DFT results

Q: What does r2SCAN give for the (101) surface of MoCr2MnAl2 [P4mm] (ending in CrMn0.5 (out of CrMn) over 2 Al)?
A: The workfunction is 3.86 eV.

Q: What does r2SCAN give for the (10-1) surface of LiSrBO3 [P21/c] (ending in LiO over O)?
A: The surface energy σ is 0.50 J/m^2.